Simulation summary

ordered K2Sn1.5Ge0.5O3 (R3, #146) by r2SCAN+rVV10 => shear modulus of elasticity 21 GPa, Young's modulus 51 GPa
CsPt5PbTe2 (Cmmm, #65) by r2SCAN => atomic volume 24 Å3/atom
MnCo6Al5 (Cmmm, #65) by r2SCAN => current spin polarization (I_maj − I_min)/(I_maj + I_min) 0.00 %, smallest principal plasma frequency 1.72 eV, intraband plasma frequency maximised over crystal directions 3.88 eV, ρ × λ 19.0 10⁻¹⁶ Ω m², best-axis ρλ product 11.3 10⁻¹⁶ Ω m², resistivity × electron MFP, worst axis 46.0 10⁻¹⁶ Ω m²
Sr24W8PN31 (Cm, #8) by r2SCANh => calculated electronic band gap 3.0 eV
Ba6Sr4V6O25(0001) surface (P3, #143) by r2SCAN (remark: may be polar) => E_surf 0.6 J/m^2
Li2BiNbO6(10-11) surface (R3, #146) by r2SCAN (remark: perhaps lowered by a distortion) => E_surf 1.0 J/m^2
ordered NaIn0.4Ga0.6O2 (C2/m, #12) by r2SCAN => net magnetic moment μ 0.0 Bohr magnetons per atom
MgAl2Te2S2 (P-3m1, #164), point defect Be_Al by the study of a defect (r2SCAN+rVV10, against HSE06's band edges, with one trapped carrier's self-interaction removed) => defect formation energy (DFE) with EF at the center of the band gap, under defect-favoring growth conditions 0.57 eV
zinc-blende cadmium selenide(100) surface by r2SCAN+rVV10 => E_surf 0.6 J/m^2
CsHf2N3 (P-3m1, #164) by r2SCAN => density ρ 9.64 g/cm³, energy relative to the most stable decomposition products 4 meV/atom, cohesive energy 6.10 eV atom⁻¹
LiLa3GeS7 (P63) by r2SCAN+rVV10 => atomic volume 22 Å3/atom
Ba2ZnTeO6 (Fm-3m, #225) by HSE06 => atomic volume 13 Å3/atom